DFT results

At the PBE level, ScGaAl₂N₄(110) surface [P4mm, #99] (t_film = 10.7 Å) shows an electron affinity of 3.10 eV.
At the r2SCAN level, a sheet of CaH₂O₂ shows an electron affinity of 0.78 eV.